Simulation summary

According to revTPSS, a neutral Li interstitial in zinc-blende InSb (F-43m) (32-atom cell, Sb-rich) (remark: doubtful) has an E_f of -0.55 eV.

According to LDA, the PtCu5 (10-10) surface (P-3m1, No. 164) (film 9.0 angstroms in thickness) has an electronic density of states near the Fermi level (within about 0.2 eV) of 0.395 states/eV per atom.

At the revPBE level, CsRb3Br2I2 (I4mm, No. 107) shows a calculated E_gap of 3.42 eV.

At the PBE0@PBE level, 2H-WS2 (P63/mmc, No. 194) shows a calculated lowest direct band-gap energy E_dir of 2.958 eV. As measured, it has a smallest direct gap of 2.0 eV (300 K, A exciton transition energy, exciton binding not added).